Simulation summary

compound, symmetry, system, method, formation energy [eV]
Ba3ScFe2O9, No. 164, "neutral antisite scandium on the barium sublattice (ScBa) (site 2 of 2), 30-atom cell, from the pure elements", PBEsol, -1.18